DFT results

With HSE, we obtain for the As$_{\mathrm{O}}$ defect in monoclinic zirconium dioxide (space group P2$_{1}$/c) (O sublattice position coordinated by 4 Zr atoms, mean separation 2.21 Å, total spin magnetization 0 μB (charge state +3), 1 μB (charge state +2), metastable state of the +2 defect) (remark: it has rearranged away from the named sites; one charge is never the lowest (negative U); the host also self-traps holes; such energies were too low in their lab check) a vertical transition energy for radiative hole capture, initial charge state +2 of 3.53 eV.
With DD-r²SCAN, we obtain for the Ni$_{\mathrm{Y}}$ defect in C-type yttria (Y sublattice position coordinated by 6 O atoms, mean separation 2.28 Å, total spin magnetization 2 μB (charge state -1), 1 μB (charge state -2), metastable state of the -1 defect) (remark: the host also self-traps holes; such values missed their lab check) a vertical transition energy for radiative hole capture, initial charge state -2 of 3.86 eV.
With HSE, we obtain for Ca$_{\mathrm{Ga}}$–V$_{\mathrm{Ga}}$ in monoclinic gallium(III) oxide (4-fold O-coordinated Ga site (mean distance 1.84 Å) and 6-fold O-coordinated Ga site (mean distance 2.00 Å), total magnetic moment 1 μB for q = +1 and 2 μB for q = 0) (remark: the same atoms are lower as another defect; the spin is unsure; may be a broken-symmetry spin state; such energies were too low in their lab check) a vertical photoluminescence energy for electron capture at charge +1 of 1.83 eV.
Calculations on the Na$_{\mathrm{C}}$ defect in diamond (carbon) (spin-polarized, total moment 2 μB at charge state -1 and 1 μB at charge state -2) with HISS (remark: the spin is unsure; such values missed their lab check) yield a vertical photoluminescence energy for electron capture at charge -1 of 1.37 eV, a vertical photoionization energy for electron emission from charge state -2 of 1.70 eV, a vertical transition energy for radiative hole capture, initial charge state -2 of 4.32 eV and a vertical excitation energy from the VBM to the defect level, initial charge state -1 of 4.65 eV.
With HSE, we obtain for Fe$_{\mathrm{Ga}}$–H$_{\mathrm{i}}$ in wurtzite gallium(III) nitride (space group P6$_{3}$mc) (N↑ − N↓ equivalent to 5 μB at q = +1 and 4 μB at q = 0, higher-lying local minimum at q = +1) (remark: such energies were too low in their lab check) a vertical photoluminescence energy for electron capture at charge +1 of 0.88 eV, a vertical photoionization energy for electron emission from charge state 0 of 2.81 eV, a vertical transition energy for radiative hole capture, initial charge state 0 of 0.40 eV and a vertical excitation energy from the VBM to the defect level, initial charge state +1 of 2.34 eV.
Calculations on Hf on Si's site next to interstitial O in β-Si3N4 (space group P63/m) (net spin 0 μB at charge 0 and 1 μB at charge -1) with r²SCAN (remark: a lower electronic state was found; one charge is never the lowest (negative U); such energies were too low in their lab check) yield a vertical photoluminescence energy for electron capture at charge 0 of 0.09 eV and a vertical excitation energy from the VBM to the defect level, initial charge state 0 of 4.90 eV.
With r²SCAN, we obtain for Mg$_{\mathrm{Hf}}$–H$_{\mathrm{i}}$ in monoclinic hafnia (N↑ − N↓ equivalent to 1 μB at q = -2 and 0 μB at q = -3, higher-lying local minimum at q = -2) (remark: one charge is never the lowest (negative U); the pair isn't bound at some charges; the host also self-traps holes; such energies were too low in their lab check) a vertical transition energy for radiative hole capture, initial charge state -3 of 0.88 eV.
Calculations on the Re$_{\mathrm{Al}}$ defect in wurtzite aluminum nitride (spin-polarized, total moment 1 μB at charge state +3 and 2 μB at charge state +2) with DD-r²SCAN (remark: such values missed their lab check) yield a vertical photoluminescence energy for electron capture at charge +3 of 4.95 eV, a vertical photoionization energy for electron emission from charge state +2 of 6.53 eV, a vertical transition energy for radiative hole capture, initial charge state +2 of 0.12 eV and a vertical excitation energy from the VBM to the defect level, initial charge state +3 of 1.70 eV.
Calculations on Cr on Zn's site in zinc-blende ZnS (space group F-43m) (net spin 3 μB at charge +1 and 4 μB at charge 0) with r²SCAN (remark: such energies were too low in their lab check) yield a vertical photoluminescence energy for electron capture at charge +1 of 1.53 eV, a vertical photoionization energy for electron emission from charge state 0 of 2.30 eV, a vertical transition energy for radiative hole capture, initial charge state 0 of 0.41 eV and a vertical excitation energy from the VBM to the defect level, initial charge state +1 of 1.18 eV.
Calculations on Al on Ga's site next to interstitial F in InGaZnO4 (space group P2/m) (with its cations ordered, net spin 2 μB at charge +1 and 1 μB at charge 0) with HSE (remark: the same atoms are lower as another defect; such energies were too low in their lab check) yield a vertical photoluminescence energy for electron capture at charge +1 of 1.18 eV and a vertical excitation energy from the VBM to the defect level, initial charge state +1 of 1.84 eV.
Calculations on the Ga$_{\mathrm{As}}$ defect in zincblende gallium(III) arsenide (space group F$\bar{4}$3m) (spin-polarized, total moment 1 μB at charge state -1 and 0 μB at charge state -2) with HISS (remark: such values missed their lab check) yield a vertical photoluminescence energy for electron capture at charge -1 of 0.51 eV, a vertical photoionization energy for electron emission from charge state -2 of 1.07 eV, a vertical transition energy for radiative hole capture, initial charge state -2 of 0.64 eV and a vertical excitation energy from the VBM to the defect level, initial charge state -1 of 1.21 eV.
With r²SCAN, we obtain for the Sn$_{\mathrm{La}}$ defect in A-lanthana (N↑ − N↓ equivalent to 0 μB at q = +1 and 1 μB at q = 0, higher-lying local minimum at q = +1) (remark: one charge is never the lowest (negative U); the host also self-traps holes; such energies were too low in their lab check) a vertical transition energy for radiative hole capture, initial charge state 0 of 0.94 eV and a vertical excitation energy from the VBM to the defect level, initial charge state +1 of 3.37 eV.
Calculations on the Ta$_{\mathrm{Al}}$ defect in α-aluminum oxide (space group R$\bar{3}$c) (spin-polarized, total moment 0 μB at charge state +2 and 1 μB at charge state +1) with HSE (remark: such energies were too low in their lab check) yield a vertical photoluminescence energy for electron capture at charge +2 of 2.46 eV, a vertical photoionization energy for electron emission from charge state +1 of 4.91 eV, a vertical transition energy for radiative hole capture, initial charge state +1 of 3.21 eV and a vertical excitation energy from the VBM to the defect level, initial charge state +2 of 5.65 eV.
With DD-r²SCAN, we obtain for the Mo$_{\mathrm{Ga}}$ defect in zincblende gallium(III) phosphide (space group F$\bar{4}$3m) (spin-polarized, total moment 2 μB at charge state +1 and 1 μB at charge state 0) (remark: such values missed their lab check) a vertical photoluminescence energy for electron capture at charge +1 of 1.24 eV, a vertical photoionization energy for electron emission from charge state 0 of 1.42 eV, a vertical transition energy for radiative hole capture, initial charge state 0 of 0.93 eV and a vertical excitation energy from the VBM to the defect level, initial charge state +1 of 1.11 eV.
Calculations on C$_{\mathrm{O}}$–H$_{\mathrm{i}}$ in bixbyite indium(III) oxide (N↑ − N↓ equivalent to 0 μB at q = +3 and 1 μB at q = +2, higher-lying local minimum at q = +3) with DD-r²SCAN (remark: it has rearranged away from the named sites; one charge is never the lowest (negative U); such values missed their lab check) yield a vertical photoluminescence energy for electron capture at charge +3 of 0.44 eV and a vertical photoionization energy for electron emission from charge state +2 of 3.05 eV.
Calculations on the V$_{\mathrm{Sc}}$ defect in bixbyite scandia (on Sc bonded to 6 O at 2.12 Å on average, magnetization 1 μB per cell at charge -2 and 0 μB per cell at charge -3) with r²SCAN (remark: one charge is never the lowest (negative U); such energies were too low in their lab check) yield a vertical photoluminescence energy for electron capture at charge -2 of 2.60 eV and a vertical excitation energy from the VBM to the defect level, initial charge state -2 of 1.84 eV.
Calculations on a substitutional Cl impurity at the C site neighboring a substitutional vanadium impurity at the Si site in 4H-silicon carbide (on the quasi-cubic site of C and the quasi-cubic site of Si, net spin 1 μB at charge +3 and 2 μB at charge +2) with HISS (remark: such values missed their lab check) yield a vertical photoluminescence energy for electron capture at charge +3 of 2.49 eV, a vertical photoionization energy for electron emission from charge state +2 of 3.58 eV, a vertical transition energy for radiative hole capture, initial charge state +2 of 0.10 eV and a vertical excitation energy from the VBM to the defect level, initial charge state +3 of 1.19 eV.
With r²SCAN, we obtain for O on As's site in zinc-blende AlAs (space group F-43m) (net spin 0 μB at charge +1 and 1 μB at charge 0) (remark: such energies were too low in their lab check) a vertical photoluminescence energy for electron capture at charge +1 of 0.29 eV, a vertical photoionization energy for electron emission from charge state 0 of 1.17 eV, a vertical transition energy for radiative hole capture, initial charge state 0 of 0.64 eV and a vertical excitation energy from the VBM to the defect level, initial charge state +1 of 1.52 eV.
Calculations on the Ru$_{\mathrm{Zn}}$ defect in wurtzite zinc(II) oxide (space group P6$_{3}$mc) (N↑ − N↓ equivalent to 0 μB at q = +2 and 1 μB at q = +1, higher-lying local minimum at q = +1) with HISS (remark: a lower electronic state was found; such values missed their lab check) yield a vertical photoluminescence energy for electron capture at charge +2 of 0.08 eV, a vertical photoionization energy for electron emission from charge state +1 of 2.67 eV, a vertical transition energy for radiative hole capture, initial charge state +1 of 0.79 eV and a vertical excitation energy from the VBM to the defect level, initial charge state +2 of 3.38 eV.
With HISS, we obtain for O on Si's site in diamond cubic Si (space group Fd-3m) (net spin 1 μB at charge +1 and 0 μB at charge 0) (remark: it has rearranged away from the named sites; a lower electronic state was found; such values missed their lab check) a vertical photoluminescence energy for electron capture at charge +1 of 0.70 eV and a vertical excitation energy from the VBM to the defect level, initial charge state +1 of 0.72 eV.
With r²SCAN, we obtain for the Cr$_{\mathrm{Ti}}$ defect in anatase titania (space group I4$_{1}$/amd) (spin-polarized, total moment 2 μB at charge state +2 and 1 μB at charge state +1) (remark: the same atoms are lower as another defect; the spin is unsure; such energies were too low in their lab check) a vertical photoluminescence energy for electron capture at charge +2 of 1.44 eV.
With DD-r²SCAN, we obtain for Zr$_{\mathrm{Si}}$–O$_{\mathrm{i}}$ in alpha-quartz silicon dioxide (N↑ − N↓ equivalent to 1 μB at q = -1 and 0 μB at q = -2, higher-lying local minimum at q = -2) (remark: such values missed their lab check) a vertical photoluminescence energy for electron capture at charge -1 of 1.91 eV, a vertical photoionization energy for electron emission from charge state -2 of 6.94 eV, a vertical transition energy for radiative hole capture, initial charge state -2 of 3.64 eV and a vertical excitation energy from the VBM to the defect level, initial charge state -1 of 8.67 eV.
With HISS, we obtain for the Rh$_{\mathrm{Sn}}$ defect in rutile stannic oxide (space group P4$_{2}$/mnm) (spin-polarized, total moment 1 μB at charge state 0 and 0 μB at charge state -1) (remark: such values missed their lab check) a vertical photoluminescence energy for electron capture at charge 0 of 0.76 eV, a vertical photoionization energy for electron emission from charge state -1 of 2.30 eV, a vertical transition energy for radiative hole capture, initial charge state -1 of 1.75 eV and a vertical excitation energy from the VBM to the defect level, initial charge state 0 of 3.29 eV.
Calculations on the Rh$_{\mathrm{Ge}}$ defect in rutile germania (space group P4$_{2}$/mnm) (spin-polarized, total moment 2 μB at charge state +1 and 1 μB at charge state 0) with HSE (remark: such energies were too low in their lab check) yield a vertical photoluminescence energy for electron capture at charge +1 of 2.40 eV, a vertical photoionization energy for electron emission from charge state 0 of 3.77 eV and a vertical excitation energy from the VBM to the defect level, initial charge state +1 of 1.38 eV.